## Pb2Zn2TeSe3 (Fmm2)
PBE results
remark: doubtful
mean electronic relative permittivity: 9.500
long-wavelength refractive index (mean over directions): 3.082

## indium gallium aluminum phosphide (In4GaAlP6) (Cm)
PBEsol results
remark: doubtful
mean electronic relative permittivity: 10.65